DFT results

Mg3Y2Au2 [Cmmm] by PET-OMat-S (machine-learned potential) -> shear modulus (Hill average) 14.58 GPa, Young's modulus (Hill average) 39.91 GPa, highest zone-centre vibration of the computed cell 254.0 cm⁻¹, Poisson's ratio (Hill average) 0.369, longitudinal speed of sound in a polycrystal 3.341 km/s, transverse speed of sound in a polycrystal 1.524 km/s
Hf3Zr2V3N8 [R3m] by PET-OMat-S (machine-learned potential) -> shear modulus (Hill average) 129.1 GPa, Young's modulus (Hill average) 326.2 GPa, elastic constant C11 384.4 GPa, elastic constant C12 143.2 GPa, elastic constant C13 159.1 GPa, elastic constant C33 380.1 GPa
Cs3KAg2Sb2 [Pm] by MACE-MPA-0 (machine-learned potential) -> shear modulus (Hill average) 5.69 GPa, Young's modulus (Hill average) 15.15 GPa, Poisson's ratio (Hill average) 0.332, longitudinal speed of sound in a polycrystal 2.245 km/s, transverse speed of sound in a polycrystal 1.127 km/s, elastic Debye temperature 108.6 K
NiPt7Al4 [Pm] by EAM (force field) (remark: doubtful: it relaxed to a cell whose proportions differ from the given one's by over 8%) -> shear modulus (Hill average) 59.85 GPa, Young's modulus (Hill average) 164.4 GPa, highest zone-centre vibration of the computed cell 303.3 cm⁻¹, energy of mixing from Pt2Al and Ni2Al in the Pnma structure -26.06 meV/atom, Poisson's ratio (Hill average) 0.373, longitudinal speed of sound in a polycrystal 4.530 km/s
CsRb2Ag3As2 [R-3m] by PET-MAD-S 1.6+D3(BJ) (machine-learned potential) -> shear modulus (Hill average) 11.32 GPa, Young's modulus (Hill average) 29.57 GPa, elastic constant C11 39.35 GPa, elastic constant C12 15.33 GPa, elastic constant C13 18.64 GPa, elastic constant C33 45.57 GPa
Sr2ZrPbO6 [R3] by DFT (PBEsol) -> shear modulus (Hill average) 58.46 GPa, Young's modulus (Hill average) 152.8 GPa, elastic constant C11 249.1 GPa, elastic constant C12 116.8 GPa, elastic constant C13 86.12 GPa, elastic constant C33 155.5 GPa
FeGa4In [I4/mcm] by PET-OMat-S (machine-learned potential) -> shear modulus (Hill average) 34.75 GPa, Young's modulus (Hill average) 90.53 GPa, elastic constant C11 138.9 GPa, elastic constant C12 36.05 GPa, elastic constant C13 52.27 GPa, elastic constant C33 129.2 GPa
La2Fe3CoAs2N2 [Cm] by MACE-MPA-0 (machine-learned potential) -> shear modulus (Hill average) 52.83 GPa, Young's modulus (Hill average) 133.2 GPa, highest zone-centre vibration of the computed cell 528.6 cm⁻¹, energy of mixing from LaCo2AsN and LaFe2AsN in the Cmcm structure -2.488 meV/atom, Poisson's ratio (Hill average) 0.261, longitudinal speed of sound in a polycrystal 4.544 km/s
Ba3SrSe3Te [Immm] by DFT (r2SCAN) -> shear modulus (Hill average) 22.52 GPa, Young's modulus (Hill average) 56.28 GPa, energy of mixing from Ba4Se3Te and Sr4Se3Te in the I4/mmm structure 10.19 meV/atom, Poisson's ratio (Hill average) 0.250, longitudinal speed of sound in a polycrystal 3.740 km/s, transverse speed of sound in a polycrystal 2.160 km/s
Al8N4As3P [Cm] by SevenNet-l3i5 (machine-learned potential) -> shear modulus (Hill average) 36.32 GPa, Young's modulus (Hill average) 96.07 GPa, highest zone-centre vibration of the computed cell 555.7 cm⁻¹, energy of mixing from Al2NP and Al2NAs in the Pmn21 structure -0.054 meV/atom, Poisson's ratio (Hill average) 0.322, Vickers hardness (empirical estimate) 5.485 GPa
Y2SnTe4 [C2/m] by PET-MAD-S 1.6 (machine-learned potential) -> shear modulus (Hill average) 15.56 GPa, Young's modulus (Hill average) 39.46 GPa, Poisson's ratio (Hill average) 0.268, longitudinal speed of sound in a polycrystal 3.030 km/s, transverse speed of sound in a polycrystal 1.706 km/s, elastic Debye temperature 171.4 K
Li2Ga2SeTe3 [C2] by MACE-MPA-0+D3(BJ) (machine-learned potential) -> shear modulus (Hill average) 13.64 GPa, Young's modulus (Hill average) 36.29 GPa, highest zone-centre vibration of the computed cell 368.5 cm⁻¹, Poisson's ratio (Hill average) 0.330, longitudinal speed of sound in a polycrystal 3.382 km/s, transverse speed of sound in a polycrystal 1.702 km/s
Zr2PbO2 [I4/mmm] by MACE-MPA-0 (machine-learned potential) -> shear modulus (Hill average) 31.48 GPa, Young's modulus (Hill average) 85.48 GPa, elastic constant C11 169.1 GPa, elastic constant C12 100.9 GPa, elastic constant C13 81.54 GPa, elastic constant C33 96.92 GPa
Nb4NiPt [P4mm] by MACE-MPA-0 (machine-learned potential) -> shear modulus (Hill average) 71.02 GPa, Young's modulus (Hill average) 190.9 GPa, energy of mixing from Nb2Pt and Nb2Ni in the P4/nmm structure -26.01 meV/atom, Poisson's ratio (Hill average) 0.344, longitudinal speed of sound in a polycrystal 5.335 km/s, transverse speed of sound in a polycrystal 2.601 km/s
MnFe5GeGa [Amm2] by SevenNet-0 (machine-learned potential) -> shear modulus (Hill average) 41.28 GPa, Young's modulus (Hill average) 108.4 GPa, highest zone-centre vibration of the computed cell 242.0 cm⁻¹, Poisson's ratio (Hill average) 0.313, longitudinal speed of sound in a polycrystal 4.279 km/s, transverse speed of sound in a polycrystal 2.234 km/s
CaNbBi2O8 [Cmmm] by SevenNet-0 (machine-learned potential) -> shear modulus (Hill average) 54.83 GPa, Young's modulus (Hill average) 141.8 GPa, Poisson's ratio (Hill average) 0.293, longitudinal speed of sound in a polycrystal 5.366 km/s, transverse speed of sound in a polycrystal 2.901 km/s, elastic Debye temperature 396.0 K
MgPt2Zn2Ga2 [R-3m] by SevenNet-0 (machine-learned potential) -> shear modulus (Hill average) 8.62 GPa, Young's modulus (Hill average) 25.04 GPa, elastic constant C11 145.1 GPa, elastic constant C12 121.8 GPa, elastic constant C13 58.07 GPa, elastic constant C33 89.30 GPa
RbKCd2As2 [P-3m1] by DFT (PBEsol) -> shear modulus (Hill average) 17.44 GPa, Young's modulus (Hill average) 43.35 GPa, elastic constant C11 81.98 GPa, elastic constant C12 35.65 GPa, elastic constant C13 8.98 GPa, elastic constant C33 28.25 GPa
TiSb3P [Pm] by SevenNet-0 (machine-learned potential) -> shear modulus (Hill average) 13.32 GPa, Young's modulus (Hill average) 37.33 GPa, highest zone-centre vibration of the computed cell 316.7 cm⁻¹, Poisson's ratio (Hill average) 0.402, longitudinal speed of sound in a polycrystal 3.599 km/s, transverse speed of sound in a polycrystal 1.459 km/s
Cu2GeSSe2 [Imm2] by PET-MAD-S 1.6 (machine-learned potential) -> shear modulus (Hill average) 27.18 GPa, Young's modulus (Hill average) 72.06 GPa, Poisson's ratio (Hill average) 0.326, longitudinal speed of sound in a polycrystal 4.467 km/s, transverse speed of sound in a polycrystal 2.272 km/s, elastic Debye temperature 277.1 K
Ru3CuAl2 [P-3m1] by SevenNet-0 (machine-learned potential) -> shear modulus (Hill average) 51.73 GPa, Young's modulus (Hill average) 142.1 GPa, elastic constant C11 270.5 GPa, elastic constant C12 158.8 GPa, elastic constant C13 138.9 GPa, elastic constant C33 270.5 GPa
Y2CS [P63/mmc] by DFT (PBEsol) -> shear modulus (Hill average) 76.70 GPa, Young's modulus (Hill average) 187.4 GPa, elastic constant C11 210.9 GPa, elastic constant C12 64.63 GPa, elastic constant C13 56.28 GPa, elastic constant C33 233.8 GPa
MgCd4Zn3S8 [Cm] by SevenNet-l3i5 (machine-learned potential) -> shear modulus (Hill average) 18.67 GPa, Young's modulus (Hill average) 50.58 GPa, Poisson's ratio (Hill average) 0.354
GeCr2VS6 [R3] by MACE-MPA-0 (machine-learned potential) -> shear modulus (Hill average) 39.67 GPa, Young's modulus (Hill average) 100.3 GPa, elastic constant C11 126.5 GPa, elastic constant C12 46.54 GPa, elastic constant C13 48.41 GPa, elastic constant C33 102.3 GPa